We ran rev-vdW-DF2 with HSE06 band edges on the B(O) defect in monoclinic tungsten oxide WO3 (No. 14) (on the 4e site with 2 W neighbours at a mean 1.91 Å, with the pure elements as reservoirs) (remark: a lower state may be missing; an unsure finite-size correction; not checked against measurements) and found that its midgap formation energy is -4.17 eV and its lowest-formation-energy charge state at midgap is 5 e.
We ran rev-vdW-DF2 with HSE06 band edges on the Ti(In) defect in zinc-blende InSb (with the pure elements as reservoirs) (remark: an unsure finite-size correction; not checked against measurements) and found that its midgap formation energy is 0.56 eV and its lowest-formation-energy charge state at midgap is 1 e.
We ran r2SCAN+rVV10 with HSE06 band edges on the Al(Cd) defect in wurtzite CdSe (with the pure elements as reservoirs) (remark: not checked against measurements) and found that its midgap formation energy is -1.00 eV and its lowest-formation-energy charge state at midgap is 1 e.
When the B(Ga) defect in CuAu-ordered Ga0.5Al0.5As (No. 115) (an ordered alloy, with the pure elements as reservoirs) is calculated with rev-vdW-DF2 with HSE06 band edges (remark: not checked against measurements), the midgap formation energy is 1.41 eV and the lowest-formation-energy charge state at midgap is 0.00 e.